Zn₂CdSSe₂ (P3m1, no. 156) / r²SCAN (remark: without LO-TO splitting) / highest-frequency Γ mode without LO–TO splitting: 311 1/cm
Al₂GaIn₂As₅ (R3m, no. 160) / r²SCAN / ΔE_f: -0.47 eV/atom
Al₆Ru₃Ti (Amm2, no. 38), under 5 GPa / RPBE / N(E) within ~0.2 eV of E_F: 0.400 states/eV per atom
GeBiInTe₄, 2D form, ε_xx = +2.4%, other strain components zero, x ∥ shortest lattice vector / PW91 (remark: doubtful) / work function: 5.04 eV
SnTiBa₂O₆ (P4/mmm, no. 123) / HSEsol / theoretical band gap: 3.20 eV
InGa₆Sb₇ (R3m, no. 160) / GGA-PBE / ρ: 5.309 g/cc / mean nearest-neighbour (NN) spacing: 2.702 Å / a: 4.439 Å / lattice constant c: 76.18 Å / average nearest-neighbor distance at the 4-coordinate In site: 2.809 Å
Bi2S3, sheet, +6% uniaxial strain along a shortest lattice vector / LDA / ionization potential (IP): 6.43 eV
PbCuZr (P6₃/mmc, no. 194), using the GdCuPb cell parameters / LDA (VWN) (remark: doubtful) / N(E) within ~0.2 eV of E_F: 0.673 states/eV per atom